First-principles data

diamond cubic Si (space group Fd-3m), interstitial Nb, charge 0, spin 1/2, about C3v symmetry, nucleus: Si with 4 Si at 2.32 to 2.48 Å and 1 Nb at 2.46 Å, 2.46 Å from the atom with the most spin, mean of 3 alike
functional: HSE06
remark: sensitive to the k-mesh
net spin within the atom's Voronoi cell: 0.023 electrons
s contribution to the site's PAW-sphere spin magnetisation: -0.001 electrons
net p-electron spin within the atom's projector augmented-wave sphere: -0.001 electrons
Nd↑ − Nd↓ in the atom's PAW sphere: 0.004 electrons